Computed values

The reaction [C4H9S]* + Mo(NMe2)4 → NMe2* + [C4H9S]Mo(NMe2)3 (Mo(NMe2)4 = tetrakis(dimethylamido)molybdenum) at a full inhibitor layer of butanethiol (bound by BuSH → C4H9S* + ½ H2; 5.9 per nm²), less one molecule per cell, on pristine Mo(110) (1.54 nm² surface unit cell, gas-phase pressure of 10 Pa) was studied in transition-state theory on r2SCAN+rVV10 (remark: not checked against measurements; from a constrained structure, not a true saddle; its electronic state is in doubt; the final products' energy is unknown; with estimated vibrations), where its log10 of the net rate per site in s⁻¹ at 150 °C, ignoring competing reactions equals -75.2, its log10 of the net rate per site in s⁻¹ at 250 °C, ignoring competing reactions equals -61.8 and its log10 of the net rate per site in s⁻¹ at 350 °C, ignoring competing reactions equals -52.7.
Within transition-state theory on optB88-vdW//r2SCAN+rVV10, the reaction HfCp(NMe2)3 → Hf(NMe2)3* + C5H5* (HfCp(NMe2)3 = (cyclopentadienyl)tris(dimethylamido)hafnium) on Ru(0001) with 1 ML of H in fcc hollow sites (1.01 nm² surface unit cell, gas-phase pressure of 10 Pa) (remark: r2SCAN+rVV10 missed its lab check on sticking probabilities; a lower, reacted state exists; another reaction may be faster; crowded by its periodic images; the product can fall back, so it assumes a further step that takes 1 s; with estimated vibrations) is found to have a log10 of the net rate per site in s⁻¹ at 150 °C, ignoring competing reactions of -13.6, a log10 of the net rate per site in s⁻¹ at 250 °C, ignoring competing reactions of -14.0, a log10 of the net rate per site in s⁻¹ at 350 °C, ignoring competing reactions of -14.2 and a log10 of the net rate per site in s⁻¹ at 450 °C, ignoring competing reactions of -14.4.
Within transition-state theory on rev-vdW-DF2//r2SCAN+rVV10, the reaction O-[C3H9Si]* + HfCl4 → O-HfCl3* + [C3H9Si]Cl at a full inhibitor layer of (dimethylamino)trimethylsilane (bound by SiMe3(NMe2) + H* → SiC3H9* + C2H7N; 2.0 per nm²), less one molecule per cell, on β-Si₃N₄(0001) with 6.0 OH/nm² and 6.0 NH/nm² (1.50 nm² surface unit cell, gas-phase pressure of 10 Pa) (remark: not checked against measurements; the slab has a lower form; with estimated vibrations) is found to have a log10 of the net rate per site in s⁻¹ at 150 °C, ignoring competing reactions of -27.5, a log10 of the net rate per site in s⁻¹ at 250 °C, ignoring competing reactions of -19.8 and a log10 of the net rate per site in s⁻¹ at 350 °C, ignoring competing reactions of -15.7.
The reaction O-H* + Si3H8 → O-SiH2(SiH3)* + SiH4 on methyl-functionalized amorphous SiO₂ (model of SiOCH) with 2.8 Si-CH₃/nm² and 1.4 OH/nm² (1.45 nm² surface unit cell, gas-phase pressure of 10 Pa) was studied in transition-state theory on r2SCAN+rVV10 (remark: this method missed its lab check on sticking probabilities; one patch of a glass that a learned potential made; the slab may have a lower form; with estimated vibrations), where its log10 of the net rate per site in s⁻¹ at 150 °C, ignoring competing reactions equals -15.7, its log10 of the net rate per site in s⁻¹ at 250 °C, ignoring competing reactions equals -12.8, its log10 of the net rate per site in s⁻¹ at 350 °C, ignoring competing reactions equals -10.8 and its log10 of the net rate per site in s⁻¹ at 450 °C, ignoring competing reactions equals -9.4.
Within transition-state theory on optB88-vdW//r2SCAN+rVV10, the reaction butanal → C4H8O* (in which its C bonds to the surface's N) on bare TiN(100) (1.16 nm² cell, gas at 10 Pa) (remark: r2SCAN+rVV10 missed its lab check on sticking probabilities; the path was followed in a higher electronic state; the product can fall back, so it assumes a further step that takes 1 s; with estimated vibrations) is found to have a log10 of the net rate per site in s⁻¹ at 150 °C, ignoring competing reactions of -3.4, a log10 of the net rate per site in s⁻¹ at 250 °C, ignoring competing reactions of -4.1, a log10 of the net rate per site in s⁻¹ at 350 °C, ignoring competing reactions of -5.6 and a log10 of the net rate per site in s⁻¹ at 450 °C, ignoring competing reactions of -6.8.
The reaction Hf(NEtMe)4 → C12H31HfN4* + H* (by C-H scission; Hf(NEtMe)4 = tetrakis(ethylmethylamido)hafnium) at a full inhibitor layer of aniline (bound by aniline → C6H6N* + ½ H2; 2.0 per nm²) on pristine W(110) (1.48 nm² surface unit cell, gas-phase pressure of 10 Pa) was studied in transition-state theory on r2SCAN+rVV10 (remark: not checked against measurements; an unconfirmed saddle; assumes that the H is carried off; with estimated vibrations), where its log10 of the net rate per site in s⁻¹ at 150 °C, ignoring competing reactions equals 2.0, its log10 of the net rate per site in s⁻¹ at 250 °C, ignoring competing reactions equals 0.2 and its log10 of the net rate per site in s⁻¹ at 350 °C, ignoring competing reactions equals -1.0.
Within transition-state theory on rev-vdW-DF2//r2SCAN+rVV10, the reaction C5H13O2Si* + H2O → C5H14O3Si + H* at a full inhibitor layer of trimethoxy(propyl)silane (bound by Si(nPr)(OMe)3 + H* → SiC5H13O2* + CH4O; 1.6 per nm²) on amorphous Ta₂O₅ with 4.7 OH per 100 Å² of surface (1.27 nm² surface unit cell, gas-phase pressure of 10 Pa) (remark: r2SCAN+rVV10 missed its lab check on layers' densities and losses; one patch of a glass that a learned potential made; other bonds change too; the loss may only thin the layer; the slab has a lower form; with estimated vibrations) is found to have a log10 of the net rate per site in s⁻¹ at 150 °C, ignoring competing reactions of -22.1, a log10 of the net rate per site in s⁻¹ at 250 °C, ignoring competing reactions of -17.7, a log10 of the net rate per site in s⁻¹ at 350 °C, ignoring competing reactions of -14.7 and a log10 of the net rate per site in s⁻¹ at 450 °C, ignoring competing reactions of -12.6.
Within transition-state theory on optB88-vdW//r2SCAN+rVV10, the reaction O-H* + MoO2Cl2 → O-MoO2Cl* + HCl at a full inhibitor layer of CF3COOH (bound by CF3COOH + OH* → C2O2F3* + H2O; 3.6 per nm²), less one molecule per cell, on amorphous Al₂O₃ with 7.2 OH per 100 Å² of surface (1.11 nm² surface unit cell, gas-phase pressure of 10 Pa) (remark: not checked against measurements; one patch of a glass that a learned potential made; the slab has a lower form; with estimated vibrations) is found to have a log10 of the net rate per site in s⁻¹ at 250 °C, ignoring competing reactions of 1.5, a log10 of the net rate per site in s⁻¹ at 400 °C, ignoring competing reactions of 0.8 and a log10 of the net rate per site in s⁻¹ at 550 °C, ignoring competing reactions of 0.4.
The reaction [C2H3O2]* + MoCl5 → Cl* + [C2H3O2]MoCl4* at a full inhibitor layer of acetic acid (bound by AcOH + OH* → C2H3O2* + H2O; 4.5 per nm²), less one molecule per cell, on hydroxylated monoclinic ZrO2(-111), with 4.5 bridging OH per nm² (1.33 nm² cell, gas at 10 Pa) was studied in transition-state theory on r2SCAN+rVV10 (remark: not checked against measurements; from a constrained structure, not a true saddle; in the adsorbed product the ligand only bridges to the surface; the product can fall back, so it assumes a further step that takes 1 s; the true top may be higher; with estimated vibrations), where its log10 of the net rate per site in s⁻¹ at 250 °C, ignoring competing reactions equals -3.8, its log10 of the net rate per site in s⁻¹ at 400 °C, ignoring competing reactions equals -6.1 and its log10 of the net rate per site in s⁻¹ at 550 °C, ignoring competing reactions equals -7.5.
The reaction O-H* + Hf(NMe2)4 → O-Hf(NMe2)3* + HNMe2 (Hf(NMe2)4 = tetrakis(dimethylamido)hafnium) at a full inhibitor layer of (dimethylamino)trimethylsilane (bound by SiMe3(NMe2) + H* → SiC3H9* + C2H7N; 2.5 per nm²), less one molecule per cell, on amorphous HfO₂ with 6.7 OH per 100 Å² of surface (1.19 nm² surface unit cell, gas-phase pressure of 10 Pa) was studied in transition-state theory on r2SCAN+rVV10 (remark: not checked against measurements; from a constrained structure, not a true saddle; one patch of a glass that a learned potential made; with estimated vibrations), where its log10 of the net rate per site in s⁻¹ at 150 °C, ignoring competing reactions equals 4.1, its log10 of the net rate per site in s⁻¹ at 250 °C, ignoring competing reactions equals 4.1 and its log10 of the net rate per site in s⁻¹ at 350 °C, ignoring competing reactions equals 3.4.
The reaction Ru(dmbd)(CO)3 → Ru(CO)3* + dmbd* (Ru(dmbd)(CO)3 = tricarbonyl(2,3-dimethylbutadiene)ruthenium) at a full inhibitor layer of pyridine (bound by pyridine → C5H4N* + ½ H2; 4.7 per nm²) on pristine Cu(111) (1.48 nm² surface unit cell, gas-phase pressure of 10 Pa) was studied in transition-state theory on r2SCAN+rVV10 (remark: not checked against measurements; a surface atom is drawn up, over an unknown barrier; from a constrained structure, not a true saddle; the final products' energy is unknown; with estimated vibrations), where its log10 of the net rate per site in s⁻¹ at 150 °C, ignoring competing reactions equals -42.9, its log10 of the net rate per site in s⁻¹ at 250 °C, ignoring competing reactions equals -35.4 and its log10 of the net rate per site in s⁻¹ at 350 °C, ignoring competing reactions equals -30.2.
The reaction Ru(tmm)(CO)3 → Ru(tmm)(CO)2* + CO (Ru(tmm)(CO)3 = tricarbonyl(trimethylenemethane)ruthenium) at a full inhibitor layer of acetic acid (bound by AcOH + OH* → C2H3O2* + H2O; 5.6 per nm²) on Cu2O(100) with 5.6 bridging OH per nm² (a model of copper's native oxide) (1.43 nm² cell, gas at 10 Pa) was studied in transition-state theory on rev-vdW-DF2//r2SCAN+rVV10 (remark: not checked against measurements; a surface atom is drawn up, over an unknown barrier; from a constrained structure, not a true saddle; its electronic state is in doubt; the final products' energy is unknown; with estimated vibrations), where its log10 of the net rate per site in s⁻¹ at 150 °C, ignoring competing reactions equals -49.6, its log10 of the net rate per site in s⁻¹ at 250 °C, ignoring competing reactions equals -40.3 and its log10 of the net rate per site in s⁻¹ at 350 °C, ignoring competing reactions equals -34.1.